Simulation summary

Within r2SCAN+rVV10, a 2D form of rhombohedral Pt3TeS4Se (R3) (1L nanosheet) is found to have a calculated lowest direct band-gap energy E_dir of 1.733 eV.

Within HSE06, tetragonal CaIn2Ir4Ge4 (I-42m) is found to have a calculated lowest direct band-gap energy E_dir of 0.915 eV.